Calculated properties

Q: What does GGA-PBEsol give for Ba-doped polar orthorhombic Hf₀.₅Zr₀.₅O₂ (Pca2₁) with Ba on 6.25% of cation sites and charge-compensating vacancies on 3.12% of O sites ((001) film, equibiaxial strain 0%, one SQS realization, cell contents Hf₁₅Zr₁₅Ba₂O₆₂) (remark: not checked against measurements)?
A: The direction-averaged clamped-strain static permittivity is 24.9, the film k value (static, out-of-plane, fixed strain) is 26.9, the average ion-clamped dielectric constant ε∞ is 5.26, the long-axis (a) static dielectric constant, strain-clamped is 22.6, the low-frequency dielectric constant along [010], clamped cell is 25.3 and the static dielectric constant along the polar c axis at fixed strain is 26.9.

Task: estimate the GGA-PBEsol result for a TiO₂/HfO₂ superlattice (anatase structure, (100) orientation) (2 and 2 cation planes in turn, stress-free, space group P2/c, the ideal anatase cell's axes, single domain at 0 K and fixed strain) (remark: the same calculation in r2SCAN+rVV10 missed its lab check; functionals give different space groups).
Answer: avg. static dielectric constant κ 37.3, total (electronic + ionic) out-of-plane dielectric constant 24.8, static εr (E ∥ a) 24.8, static dielectric constant along b 60.8 and static k value in the c direction 26.3

Q: What does r²SCAN give for monoclinic (P21/c) HfO₂ with Y on 6.25% and Ce on 3.12% of cation sites and compensating vacancies on 1.56% of O sites (fully relaxed, single Hf₂₉Y₂CeO₆₃ SQS)?
A: The direction-averaged clamped-strain static permittivity is 18.3, the smallest principal static relative permittivity, strain-clamped is 15.6, the middle principal static relative permittivity at fixed strain is 19.0 and the highest principal component of the static clamped-strain permittivity is 20.3.

Task: estimate the r2SCAN+rVV10 result for Si,Ti-codoped polar orthorhombic HfO₂ (Pca2₁) with 6.25% Si and 6.25% Ti on the cation sites (fully relaxed, single Hf₂₈Si₂Ti₂O₆₄ SQS) (remark: the polar phase is strongly distorted).
Answer: direction-averaged clamped-strain static permittivity 26.1, long-axis (a) static dielectric constant, strain-clamped 18.7, low-frequency dielectric constant along [010], clamped cell 27.8 and static dielectric constant along the polar c axis at fixed strain 31.6

Task: estimate the r2SCAN+rVV10 result for tetragonal HfO₂ in P42/nmc with Mg at 3.12% of the cation sites, compensating O vacancies at 1.56% and non-compensating O vacancies at 1.56% of the O sites (fully relaxed, single Hf₃₁MgO₆₂ SQS) (remark: this method missed its lab check; the tetragonal cell is distorted, and is tetragonal only on average; the cell is held, and may deform if free; linear only in small fields; functionals disagree widely).
Answer: direction-averaged clamped-strain static permittivity 52.2, smallest principal static relative permittivity, strain-clamped 18.7, middle principal static relative permittivity at fixed strain 55.3 and highest principal component of the static clamped-strain permittivity 82.7

Q: What does r²SCAN give for monoclinic (P21/c) HfO2 with Sr on 3.12% of the cation sites and Nb on 6.25% of the cation sites (stress-free, one quasi-random Hf29Nb2SrO64 cell)?
A: The direction-averaged clamped-strain static permittivity is 18.9, the smallest principal static relative permittivity, strain-clamped is 15.2, the middle principal static relative permittivity at fixed strain is 19.9 and the highest principal component of the static clamped-strain permittivity is 21.7.

Task: estimate the LDA result for polar orthorhombic ZrO₂ containing Ce on 12.5% of the cation sites in a planar arrangement, adjacent cation planes normal to the a axis being filled in turn (Zr₂₈Ce₄O₆₄ periodic cell, no epitaxial constraint, relaxed lattice).
Answer: direction-averaged clamped-strain static permittivity 27.5, long-axis (a) static dielectric constant, strain-clamped 23.1, low-frequency dielectric constant along [010], clamped cell 28.8 and static dielectric constant along the polar c axis at fixed strain 30.7

Q: What does LDA give for LaLuO₃ in its perovskite form ((111) layer, -2% equibiaxial strain, P21/c monodomain, pc axes a ≤ b ≤ c, constant-strain conditions at 0 K) (remark: not checked against measurements)?
A: The avg. static dielectric constant κ is 27.3, the out-of-plane static dielectric constant is 28.1, the static εr (E ∥ a) is 30.8, the static dielectric constant along b is 25.6 and the static k value in the c direction is 25.6.

Task: estimate the LDA result for monoclinic (P21/c) ZrO₂ with La on 6.25% and Sc on 6.25% of cation sites and compensating vacancies on 3.12% of O sites (fully relaxed, single Zr₂₈La₂Sc₂O₆₂ SQS).
Answer: direction-averaged clamped-strain static permittivity 20.0, smallest principal static relative permittivity, strain-clamped 17.4, middle principal static relative permittivity at fixed strain 20.3 and highest principal component of the static clamped-strain permittivity 22.3

Q: What does GGA-PBEsol give for a TiO₂/ZrO₂ superlattice (anatase structure, (001) orientation) (5 and 1 cation planes in turn, stress-free, space group C2, the ideal anatase cell's axes a ≤ b, single domain at 0 K and fixed strain) (remark: the same calculation in r2SCAN+rVV10 missed its lab check; functionals disagree on whether it's polar; the cell is polar, so this may be a frozen ferroelectric's response)?
A: The avg. static dielectric constant κ is 58.1, the total (electronic + ionic) out-of-plane dielectric constant is 26.2, the static εr (E ∥ a) is 74.0, the static dielectric constant along b is 74.0 and the static k value in the c direction is 26.2.

Q: What does r2SCAN+rVV10 with PBEsol's Born charges and ε∞ give for NaTaO₃ in its perovskite form ((110) epilayer, biaxial strain 0%, SG P-1, pseudocubic a ≤ b, single domain, T = 0 K, const. strain) (remark: this method missed its lab check; its force constants are noisier than usual; the soft mode is very sensitive to the pseudopotentials)?
A: The avg. static dielectric constant κ is 180, the out-of-plane static dielectric constant is 139, the static εr (E ∥ a) is 251, the static dielectric constant along b is 158 and the static k value in the c direction is 130.

Q: What does r2SCAN+rVV10 give for tetragonal (P42/nmc) HfO2 with La on 9.38% of the cation sites and V on 9.38% of the cation sites (stress-free, one quasi-random Hf26La3V3O64 cell) (remark: this method missed its lab check; the tetragonal cell is distorted, and is tetragonal only on average)?
A: The direction-averaged clamped-strain static permittivity is 33.6, the smallest principal static relative permittivity, strain-clamped is 23.5, the middle principal static relative permittivity at fixed strain is 36.2 and the highest principal component of the static clamped-strain permittivity is 41.0.

Q: What does HSE give for Y,V-codoped polar orthorhombic ZrO₂ (Pca2₁) with 6.25% Y and 6.25% V on the cation sites (fully relaxed, single Zr₂₈Y₂V₂O₆₄ SQS) (remark: the polar phase is strongly distorted; linear only in small fields)?
A: The direction-averaged clamped-strain static permittivity is 42.4, the long-axis (a) static dielectric constant, strain-clamped is 22.2, the low-frequency dielectric constant along [010], clamped cell is 37.1 and the static dielectric constant along the polar c axis at fixed strain is 67.9.

Q: What does r2SCAN+rVV10 with PBEsol's Born charges and ε∞ give for a SrTiO₃–SrZrO₃ perovskite superlattice with (110) orientation (m = 1, n = 3 alternating cation planes, zero-stress cell, space group P21, pseudocubic axes with a ≤ b, one domain, 0 K, fixed strain) (remark: not checked against measurements; the cell is polar, so this may be a frozen ferroelectric's response; omits the quantum motion that keeps real SrTiO3 non-polar)?
A: The avg. static dielectric constant κ is 38.1, the total (electronic + ionic) out-of-plane dielectric constant is 44.5, the static εr (E ∥ a) is 41.8, the static dielectric constant along b is 41.8 and the static k value in the c direction is 30.7.

Q: What does HSE give for yttrium and tungsten co-doped tetragonal-phase HfO₂ (P42/nmc), at 12.5% and 6.25% of cation sites, respectively (fully relaxed, single Hf₂₆Y₄W₂O₆₄ SQS) (remark: the same calculation in r2SCAN+rVV10 missed its lab check; the tetragonal cell is distorted, and is tetragonal only on average)?
A: The direction-averaged clamped-strain static permittivity is 29.0, the smallest principal static relative permittivity, strain-clamped is 22.7, the middle principal static relative permittivity at fixed strain is 31.9 and the highest principal component of the static clamped-strain permittivity is 32.5.

Q: What does r2SCAN+rVV10 give for tetragonal P42/nmc HfO₂ with N occupying 3.12% of anion sites and compensating V_O on 1.56% of O sites (epitaxially constrained to the polar phase's -2% biaxially strained (001) plane, in its own most stable orientation, Hf₃₂O₆₁N₂ cell) (remark: this method missed its lab check; the tetragonal cell is distorted, and is tetragonal only on average)?
A: The direction-averaged clamped-strain static permittivity is 33.9, the total (electronic + ionic) out-of-plane dielectric constant at fixed strain, with the fourfold axis normal to the film is 19.1, the smallest principal static relative permittivity, strain-clamped is 19.1, the middle principal static relative permittivity at fixed strain is 35.9 and the highest principal component of the static clamped-strain permittivity is 46.9.

Task: estimate the GGA-PBEsol result for tetragonal P42/nmc Hf₀.₅Zr₀.₅O₂ with N occupying 3.12% of anion sites and compensating V_O on 1.56% of O sites (εxx = εyy = -2% referred to the polar phase's (001) plane, this phase's own lowest-energy orientation, one SQS realization, Hf₁₆Zr₁₆O₆₁N₂) (remark: the same calculation in r2SCAN+rVV10 missed its lab check; the tetragonal cell is distorted, and is tetragonal only on average).
Answer: direction-averaged clamped-strain static permittivity 35.3, static relative permittivity perpendicular to the film plane, strain held fixed, 4-fold axis lying in the plane 48.5, smallest principal static relative permittivity, strain-clamped 21.2, middle principal static relative permittivity at fixed strain 36.1 and highest principal component of the static clamped-strain permittivity 48.6

Q: What does HSE give for monoclinic (P21/c) Hf0.5Zr0.5O2 with Tm on 6.25% of the cation sites and compensating vacancies on 1.56% of the O sites (stress-free, one quasi-random Hf15Zr15Tm2O63 cell)?
A: The direction-averaged clamped-strain static permittivity is 17.8, the smallest principal static relative permittivity, strain-clamped is 15.4, the middle principal static relative permittivity at fixed strain is 18.2 and the highest principal component of the static clamped-strain permittivity is 19.7.

Q: What does LDA give for a rock-salt CaO supercell with 2 of its 16 Ca atoms replaced by Sr (one quasi-random cell, stress-free, space group Fmmm, pseudocubic axes a ≤ b ≤ c, single domain at 0 K and fixed strain) (remark: the same calculation in r2SCAN+rVV10 missed its lab check)?
A: The avg. static dielectric constant κ is 16.2, the static εr (E ∥ a) is 16.2, the static dielectric constant along b is 16.2 and the static k value in the c direction is 16.4.

Q: What does LDA give for Hf₀.₅Zr₀.₅O₂:Ba,Ta (3.12 and 6.25 cat%, respectively) in the monoclinic P21/c phase (fully relaxed, single Zr₁₅Hf₁₄Ta₂BaO₆₄ SQS)?
A: The direction-averaged clamped-strain static permittivity is 19.5, the smallest principal static relative permittivity, strain-clamped is 15.7, the middle principal static relative permittivity at fixed strain is 20.5 and the highest principal component of the static clamped-strain permittivity is 22.4.

Q: What does HSE give for monoclinic (P21/c) Hf0.5Zr0.5O2 with Sc on 6.25% of the cation sites and P on 6.25% of the cation sites (stress-free, one quasi-random Hf14Zr14Sc2P2O64 cell)?
A: The direction-averaged clamped-strain static permittivity is 18.6, the smallest principal static relative permittivity, strain-clamped is 15.9, the middle principal static relative permittivity at fixed strain is 18.4 and the highest principal component of the static clamped-strain permittivity is 21.5.

Task: estimate the LDA result for Ge-alloyed SrZrO₃ perovskite with 1 Ge on the Zr sublattice per 8 formula units (zero-stress P-1 structure, apc ≤ bpc ≤ cpc, single domain, fixed strain, T = 0 K) (remark: the same calculation in r2SCAN+rVV10 missed its lab check).
Answer: avg. static dielectric constant κ 35.5, static εr (E ∥ a) 36.6, static dielectric constant along b 35.7 and static k value in the c direction 34.1

Task: estimate the LDA result for rutile TiO2 with 1 Pb for Ti and 2 F for O in 16 formula units (lowest arrangement found, stress-free, space group C2, the ideal rutile cell's axes a ≤ b, single domain at 0 K and fixed strain) (remark: the same calculation in r2SCAN+rVV10 missed its lab check; the rutile cell can't hold a distortion that may lower it; the gap is narrow, which makes responses unsure; undoped rutile TiO2 comes out much too soft).
Answer: avg. static dielectric constant κ 151, static εr (E ∥ a) 120, static dielectric constant along b 120 and static k value in the c direction 212

Q: What does HSE give for Ca,Mo-codoped polar orthorhombic ZrO₂ (Pca2₁) with 6.25% Ca and 6.25% Mo on the cation sites (fully relaxed, single Zr₂₈Ca₂Mo₂O₆₄ SQS)?
A: The direction-averaged clamped-strain static permittivity is 29.9, the long-axis (a) static dielectric constant, strain-clamped is 21.7, the low-frequency dielectric constant along [010], clamped cell is 30.7 and the static dielectric constant along the polar c axis at fixed strain is 37.2.